Simulation summary

With r2SCAN, we obtain for a neutral As-on-Al antisite (site 2 of 2) in In2Al3P2As3 [C2] (30-atom cell, from the pure elements) a defect formation energy of 2.8 eV.

With rev-vdW-DF2, we obtain for Au2Sn3 [P63/mmc] a density of electronic states g(E) within roughly 0.2 eV on either side of the Fermi level of 0.441 states/eV per atom.

With B1WC, we obtain for monoclinic ordered CuMg0.5Zn0.5P2O7 [C2, No. 5] a largest on-site spin moment of 0.760 μ_B.

With PBEsol, we obtain for a neutral In vacancy in Ir6InAl [P4/mmm] (32-atom cell) a density of electronic states g(E) within roughly 0.4 eV on either side of the Fermi level of 0.987 states/eV per atom.

With OFR2, we obtain for Ni substituting for Al (site 2 of 7) in Hf5Al11 [P4mm] (1 in 22) a density of electronic states g(E) within roughly 0.4 eV on either side of the Fermi level of 0.388 states/eV per atom.

With HISS+SOC, we obtain for a neutral S-on-Se antisite (site 1 of 2) in Cd6SSe5 [P31m] (36-atom cell) a computed widest DOS gap near the Fermi level E_F of 1.954 eV and a computed occupied-unoccupied gap of 1.954 eV.

With B3PW91, we obtain for monoclinic MgAcGeBr [C2/m, No. 12] a computed E_gap of 1.8 eV.

Calculations on tetragonal yttrium niobate [I41/amd, No. 141] with HSE06 yield a ΔE_f of -3.3 eV/atom.